DFT results

Within PBE, a N$_{\mathrm{O}}$ center (2-fold site) in orthorhombic PTO (PbTiO$_{3}$) (space group #35) (-2.4% biaxial strain in the (110) plane, 1/24 doping) is found to have a net spin magnetisation per cell of 1 μB and a highest spin magnetic moment among all atomic sites of 0.486 μB.